DFT results

With r²SCAN, we obtain for LiMg2CoFeS5 (space group P1) a net magnetization of 0.2 Bohr magnetons per atom.
Calculations on ReRu3Si4 (space group R3) with r²SCAN yield a cell volume per atom of 13 Å³ per atom.